Calculated properties

- TiW(100) [bcc (100)]/BaAl$_2$Te$_4$(100) stack: r²SCAN+rVV10 (remark: this method failed a lab check: work of separation) W$_{sep}$ 1.05 J/m^2
- Fm-3m Fe3Si(110) on F-43m GaAs(110): r²SCAN+rVV10 with HSE06 band edges (remark: this method failed a lab check: a barrier's change between two metals on one substrate) n-SBH 0.259 eV, p-SBH 1.05 eV